Formula & Space group & Method & Result \\
\hline
Ta5Nb2W & Pbam & r²SCAN & mean Bader basin volume (Ta) 17.7 Å³; mean Bader basin volume (Nb) 16.9 Å³; mean Bader basin volume (W) 20.8 Å³ \\
MoCrCo & Imma & r²SCAN & unscreened plasma energy of free electrons 3.29 eV; least unscreened plasma energy over polarisations 3.18 eV; lowest plasmon 10.29 eV; plasmonic quality −ε1/ε2 at 633 nm 0.07; sunlight absorbed by an opaque piece 35 %; daylight through a 10 nm film 12 % \\
LaAgSe2 & Pm & r2SCAN+rVV10 & nearest neighbours (Ag–Se) 2.57 Å; nearest neighbours (La–Se) 2.97 Å \\
ScZr2Zn & P4mm & r²SCAN & width of hyperbolic range 0.00 eV; mean interband ε2 from 800 to 2500 nm 40 \\
MnSiF6 & P21/c & r2SCAN+U & elastic constant (C46) -5.5 GPa \\
NaUCl4 & C2/m & r2SCAN+rVV10 & nearest neighbours (U–Cl) 2.71 Å; nearest neighbours (Na–Cl) 2.81 Å \\
Sr2CaCu3O6 & P4/mmm & r2SCAN+U & theoretical band gap 0.0 eV \\
Pd2AuSn2 & P-3m1 & r²SCAN & formation energy -0.4 eV/atom \\
Pd4Au3Bi & I4/mmm & r²SCAN & mean interband ε2 from 800 to 2500 nm 42 \\
RhPt7Cu4 & P-3m1 & r²SCAN & electrons per atom (filled shells, Rh 4d) 8.1; band centre from the Fermi level (filled shells, Rh 4d) -2.75 eV; electrons per atom (filled shells, Pt 5d) 9.0; band centre from the Fermi level (filled shells, Pt 5d) -3.42 eV; electrons per atom (filled shells, Cu 3d) 9.8; band centre from the Fermi level (filled shells, Cu 3d) -2.31 eV \\
FeGeOSe & P2_12_12_1 & r²SCAN & electron mass (along c) 0.73 m_e; electron mass (along b) 0.98 m_e; electron mass (along a) 1.3 m_e \\
InSnTe3 & P-31m & r2SCAN+rVV10 & formation energy -0.3 eV/atom \\
Cr3Ti(PO4)6 & P1 & r2SCAN+U & bulk modulus 60 GPa \\
C18H24N6O6S2 & P-1 & r2SCAN+rVV10 & nearest neighbours (H–N) 1.01 Å; nearest neighbours (C–H) 1.08 Å; nearest neighbours (C–N) 1.33 Å; nearest neighbours (C–C) 1.37 Å; nearest neighbours (O–S) 1.46 Å \\
Mg2InGa6 & Immm & r²SCAN & shear modulus 25.0 GPa; Young's modulus 65.1 GPa; Poisson ratio 0.30; density 5.40 g/cm³; hydrostatic bulk modulus 53.6 GPa; universal anisotropy index 0.98 \\
BiCu7O12 & Im-3 & r2SCAN shifted to the HSE06 gap & refractive index at long wavelengths 3.79; electronic permittivity 14.3; refractive index at 589 nm 7.00; onset of direct absorption at 1 per μm 1.97 eV; theoretical onset above band gap 0.17 eV; onset of direct absorption at 10 per μm 2.01 eV \\